Calculated properties

Within DFT (PBEsol), Pt2Si in I4/mmm (in shear on (011) along [11-1], other stresses relaxed) (remark: the same calculation in r2SCAN missed its lab check; the crystal gives way abruptly) is found to have an ideal shear strength τ_max (first peak of true stress vs. strain) of 3.35 GPa. the gas-phase dissociative ionization e⁻ + Mo(NtBu)(OH) → Mo(OH) + NtBu⁺ (rearranged) + 2 e⁻ was studied in CCSD(T)//ωB97X-D3(BJ) (remark: not checked against measurements; some of this molecule's thresholds have a large triples correction), where its thermochemical threshold at 0 K equals 11.34 eV. Within PBE0-D3(BJ)//ωB97X-D3(BJ), the protonolysis reaction RhCl₃ + HN(CH₃)₂ → Rh(N(CH₃)₂)Cl₂ + HCl in the gas phase (remark: the same calculation in ωB97M-V missed its lab check on activation energies; a ground state's spin is unsure) is found to have an enthalpy of activation at 298 K (triplet pathway, from separated reactants) of -33.2 kJ mol⁻¹. Within harmonic transition-state theory on rev-vdW-DF2, the elementary step SiH₃CH₃* → SiH₂CH₃* + H* on CoSi₂(111) (Si termination) with PF₃ pre-adsorbed at 1.8 per nm² (lateral cell area: 1.12 nm²) (remark: this method missed its lab check on clean surfaces' barriers; any barrier to entering the layer is left out) is found to have a decadic logarithm of the reactive sticking coefficient at 300 °C in the absence of blocking by the layer of -4.2. A C atom (bonded to O and 2 C, and to Cu of the surface; C-O 1.32 Å, C-C 1.39 to 1.52 Å, C-surface Cu 2.28 Å) of intact adsorbed hexafluoroacetylacetone (enol) on clean Cu(100) surface (θ = 0.99 nm⁻²) was studied in r2SCAN on r2SCAN+rVV10 geometries, where its initial-state Bader charge of C (no core hole) equals 0.67 e, its net Bader charge of the core-ionized carbon atom, core-hole charge included equals -0.51 e and its Bader electron gain ΔN of the adsorbate in response to core ionization (overestimates the transferred charge) equals 0.78. Within r2SCAN+rVV10, the band of the antisymmetric deformation of CH3 bonded to N (mixed with the umbrella of CH3 bonded to N; the lower in wavenumber of 2 such; 2 modes per cell) at the reacting site after the step SiMe3(NMe2) → SiMe3* + NMe2* on pristine GaN(10-10) (A_cell = 1.0 nm²) (remark: not checked against measurements; the product may have lower forms) is found to have an IR intensity per cell with the field normal to the surface of 2.2 km/mol. amorphous In-Zn oxide (In:Zn = 1:2) (defect-free, quenched sample 6) was studied in HSE06 ΔSCF on r2SCAN geometries (remark: such values missed their lab check; a learned potential made the glass), where its mean O 1s − In 3d core-level binding energy difference minus that of crystalline In₂O₃ equals -0.09 eV and its mean O 1s − Zn 2p core-level binding energy difference minus that of crystalline ZnO equals -0.47 eV. Within BEEF-vdW on rescaled rev-vdW-DF2 geometries, one Hf atom filling a single Ru vacancy in the uppermost plane of the Al/Ru-terminated RuAl (110) facet (remark: the same calculation in rev-vdW-DF2 missed its lab check on pure metals) is found to have a substitution energy of Hf for Ru relative to bulk Hf and bulk Ru of -0.46 eV and a segregation energy relative to the equivalent site 4.2 Å below the surface (negative if this site is favored) of -0.70 eV. Within r2SCAN molecular dynamics, the recoil ejection of P from the surface of adsorbate-free GaP(110) (PKA: P with 4 P–Ga bonds to the surface, depth from topmost atom: 2.13 Å, E_PKA = 11.29 eV, direction: outward normal, cell: 1.25 nm², temperature: 0 K, one trajectory) is found to have a site-projected magnetic moment of the P (atomic spheres) at 6.54 fs of 0.00 μB, a site-projected magnetic moment of the P (atomic spheres) at 13.72 fs of 0.00 μB, a site-projected magnetic moment of the P (atomic spheres) at 21.58 fs of 0.00 μB, a site-projected magnetic moment of the P (atomic spheres) at 30 fs of 0.26 μB, a site-projected magnetic moment of the P (atomic spheres) at 41.14 fs of 0.42 μB and a site-projected magnetic moment of the P (atomic spheres) at 52.16 fs of 0.30 μB. An interstitial potassium atom (Kᵢ) in hexagonal GeO₂ was studied in r2SCAN with HSE06 band edges (remark: a lower state may be missing; a further charge may be stable), where its highest stable charge state equals 1 e and its minimum stable charge state equals 0.00 e. The reaction Zr* + 4 F* + 2 iPrOH(g) → ZrF2(OiPr)2(g) + 2 HF(g) at the added Zr atom (originally bonded to 6 F) on β-ZrF₄(100) decorated with a single ZrF₄ unit (A = 1.54 nm² per surface cell) was studied in HSE06-D3(BJ)//r2SCAN+rVV10 (remark: r2SCAN+rVV10 missed its lab check on which materials etch), where its overall ΔE per removed atom equals 2.28 eV. Within r2SCAN meta-GGA, N on O's site next to Ta on Hf's site in HfZrO4 in Pc (polar orthorhombic phase, Hf and Zr in alternate (001) planes, charge -2, at a 4-fold site of O, C1 symmetry, atom: the defect's N, with 1 Ta, 2 Zr, 1 Hf and 4 O as neighbours) is found to have a highest local vibrational mode (LVM) frequency with only this atom allowed to move of 693 cm-1, an Einstein wavenumber along the intermediate principal axis (all other atoms fixed) of 565 cm-1 and a lowest vibrational wavenumber from the single-atom partial Hessian (all other atoms frozen) of 531 cm-1.